First-principles data

According to r2SCAN meta-GGA, N on O's site in amorphous In-Zn oxide (In:Zn = 1:3) (at an O site originally bonded to Zn at 1.93 Å, Zn at 1.96 Å, In at 2.17 Å, Zn at 2.19 Å) (remark: a learned potential made the glass; not checked against measurements, and a related check on crystals missed; a single hole may be bound too weakly; one site in one model) has an effective correlation energy U_eff of -0.01 eV.
At the HISS level, one N atom replacing one O atom in amorphous Ga-Zn oxide (Ga:Zn atomic ratio 1:5) (site: O, original bonds: O–Ga 1.82 Å, O–Ga 1.84 Å, O–Zn 1.98 Å) (remark: a learned potential made the glass; not checked against measurements, and a related check on crystals missed; a single hole may be bound too weakly; one site in one model) shows an effective correlation energy U_eff of 1.53 eV.
According to HSE06 hybrid DFT, interstitial O near the interface of amorphous SiO<sub>2</sub> on amorphous InGaZnO<sub>4</sub> (model 2) (in amorphous InGaZnO<sub>4</sub>, 1.1 Å from interface 2, coordinated by 2 In and 1 Zn in charge state +2 and by 2 In and 1 Zn in charge state -2) (remark: one site in one model; the defect moves or rebonds away from this site; this method missed its lab check) has a U_eff = E(q+1) + E(q−1) − 2E(q) at q = +1 of 0.76 eV.
According to DD-PBE0, N_O in a-InGaZnO<sub>4</sub> (cooling rate 3 K/ps) (O position, pre-defect bond distances (Å): 1.96 (Zn), 2.02 (Ga), 2.19 (In), 2.26 (In)) (remark: a learned potential made the glass; not checked against measurements, and a related check on crystals missed; a single hole may be bound too weakly; one site in one model) has an effective correlation energy U_eff of -0.42 eV.
At the r2SCAN meta-GGA level, interstitial-type O defect near the boundary of non-crystalline HfO<sub>2</sub> on non-crystalline InGaZn<sub>4</sub>O<sub>7</sub> (host a-HfO<sub>2</sub>, depth from interface 1: 1.2 Å, bonded neighbors: 2 O at q = +2, 2 Hf and 1 Zn at q = -2) (remark: one site in one model; the defect moves or rebonds away from this site; its depth differs with its charge; the same calculation in HSE06 missed its lab check) shows a U_eff = E(q+1) + E(q−1) − 2E(q) at q = +1 of -0.83 eV.
At the HSE06 hybrid DFT level, a peroxy linkage formed by self-trapped holes (charge state +2) in an amorphous oxide of In and Ga in the atomic ratio 1:1 (on atoms within a few Å of an O site at the top of the valence band, originally bonded to In at 2.00 Å, In at 2.04 Å) (remark: a learned potential made the glass; not checked against measurements, and a related check on crystals missed; a single hole may be bound too weakly; one site in one model; includes a lasting rearrangement of the glass) shows an effective correlation energy U_eff of -0.52 eV.
At the DD-PBE0 level, interstitial O in amorphous In-Zn oxide (In:Zn = 1:5) (at a site where it rests at charge 0 as a peroxide ion, with O bonded to Zn at 1.99 Å, Zn at 2.01 Å, Zn at 2.30 Å, and O bonded to Zn at 1.96 Å, Zn at 2.05 Å) (remark: a learned potential made the glass; not checked against measurements, and a related check on crystals missed; a single hole may be bound too weakly; one site in one model) shows an effective correlation energy U_eff of -1.05 eV.
According to HSE06 hybrid DFT, near-interface V_N in a SiO<sub>2</sub>/Si<sub>3</sub>N<sub>4</sub> stack (distance to interface 1 = 3.1 Å, in a-Si<sub>3</sub>N<sub>4</sub>, Si coordination number 3) (remark: one site in one model; a nearby site is lower; a lower state of another sort isn't counted; this method missed its lab check) has a U_eff = E(q+1) + E(q−1) − 2E(q) at q = -1 of 1.40 eV.
According to TASK, an N vacancy near the interface of Al2O3 on Al0.25Ga0.75N(0001) (1.5 Å into the Al0.25Ga0.75N from interface 1, the Ga face, (0001), of Al0.25Ga0.75N against Al2O3, at a site bonded to 1 Al + 3 Ga) (remark: one site in one model; the defect moves or rebonds away from this site; the same calculation in HSE06 missed its lab check) has a U_eff = E(q+1) + E(q−1) − 2E(q) at q = 0 of -0.87 eV.
According to HSE06 (relaxed in HSE06), one N atom replacing one O atom in amorphous In-Zn oxide (In:Zn atomic ratio 1:1) (on the oxygen site formerly bound to zinc at 1.96 and 2.22 Å and to indium at 2.09 and 2.14 Å) (remark: a learned potential made the glass; not checked against measurements, and a related check on crystals missed; one site in one model; includes a lasting rearrangement of the glass) has an effective correlation energy U_eff of 0.08 eV.
According to HSE06 hybrid DFT, an N vacancy near the interface of pseudomorphic Al0.25Ga0.75N on GaN(0001) (3.6 Å into the GaN from interface 2, the N face, (000-1), of GaN against Al0.25Ga0.75N, at a site bonded to 4 Ga) (remark: one site in one model; this method missed its lab check) has a U_eff = E(q+1) + E(q−1) − 2E(q) at q = +2 of -0.11 eV, a U_eff = E(q+1) + E(q−1) − 2E(q) at q = +1 of 2.66 eV and a U_eff = E(q+1) + E(q−1) − 2E(q) at q = 0 of 0.07 eV.
At the r2SCAN meta-GGA level, one N atom replacing one O atom in amorphous In-Zn oxide (In:Zn atomic ratio 2:1) (average over sites) (remark: a learned potential made the glass; not checked against measurements, and a related check on crystals missed; a single hole may be bound too weakly) shows an effective correlation energy U_eff of 0.01 eV.